First-principles data

We ran DFT-r2SCAN on the calcium copper tin oxide CaCu₃Sn₄O₁₂ [No. 204] and found that its mean Bader charge on calcium atoms is 1.62 e, its mean Bader charge on copper atoms is 1.19 e, its mean Bader charge on tin atoms is 2.60 e and its mean Bader charge on oxygen atoms is -1.30 e.